Computed values

r2SCAN+rVV10 gives an isolated Au atom adsorbed on graphene at +3% biaxial strain (remark: this method missed its lab check on barriers) a hopping diffusion barrier E_hop along the lowest-barrier direction of 0.033 eV.
RPBE gives a single V adatom on Cu(110) (remark: the same calculation in r2SCAN+rVV10 missed its lab check on barriers; the adatom is metastable, as it's lower once it enters or rearranges the surface) a hopping diffusion barrier E_hop along the lowest-barrier direction of 0.158 eV, an E_d (hopping, second easiest direction) of 1.314 eV and an activation energy for adatom exchange with a surface atom of 0.207 eV.
RPBE gives an isolated Ti adatom on the clean, W-terminated WC(0001) surface (remark: the same calculation in r2SCAN+rVV10 missed its lab check on barriers) a hopping diffusion barrier E_hop along the lowest-barrier direction of 0.134 eV.
DFT (PBEsol) predicts that a single Mo adatom on Pt(111) with a quarter monolayer of S (remark: not checked against measurements; the adatom is metastable, as it's lower once it enters or rearranges the surface; it has partly or wholly broken a bond of the surface; the added element's arrangement is assumed) has a hopping diffusion barrier E_hop along the lowest-barrier direction of 0.608 eV.
RPBE predicts that a single Si adatom on Ru(0001), with a full layer of H in fcc hollows (remark: the same calculation in r2SCAN+rVV10 missed its lab check on barriers) has a hopping diffusion barrier E_hop along the lowest-barrier direction of 0.707 eV.
RPBE gives a single manganese atom on the TiN(111) surface capped by a full NH monolayer at the lattice sites of the next nitrogen layer (remark: the same calculation in r2SCAN+rVV10 missed its lab check on barriers; functionals disagree on its spin; an idealized termination) a hopping diffusion barrier E_hop along the lowest-barrier direction of 0.594 eV.
r2SCAN+rVV10 predicts that an individual Sn atom on the (100) surface of W (remark: this method missed its lab check on barriers; the slab's magnetism may be an artefact) has a hopping diffusion barrier E_hop along the lowest-barrier direction of 1.271 eV, an E_d (hopping, second easiest direction) of 1.563 eV and an activation energy for adatom exchange with a surface atom of 1.882 eV.
r2SCAN+rVV10 gives an isolated Co adatom on the single-layer Ta0.75Co0.25/Ta(110) surface alloy (remark: not checked against measurements; it's partly embedded in the top layer; functionals disagree on its spin; the slab's magnetism may be an artefact; the added element's arrangement is assumed) a hopping diffusion barrier E_hop along the lowest-barrier direction of 0.975 eV.
HSE06//r2SCAN+rVV10 gives a single H adatom on monolayer MoSe2 (remark: the same calculation in r2SCAN+rVV10 missed its lab check on barriers) a hopping diffusion barrier E_hop along the lowest-barrier direction of 1.094 eV.
r2SCAN+rVV10 gives a single W adatom on Mo(110) with 0.25 ML Cr substituted into the top layer (remark: not checked against measurements; the added element's arrangement is assumed) a hopping diffusion barrier E_hop along the lowest-barrier direction of 0.984 eV and an activation energy for adatom exchange with a surface atom of 2.100 eV.
r2SCAN+rVV10 predicts that a single Cl adatom on bare InP(110) (remark: this method missed its lab check on barriers) has a hopping diffusion barrier E_hop along the lowest-barrier direction of 0.350 eV.
RPBE predicts that an individual Ag atom on the (111) surface of Rh (remark: the same calculation in r2SCAN+rVV10 missed its lab check on barriers) has a hopping diffusion barrier E_hop along the lowest-barrier direction of 0.068 eV.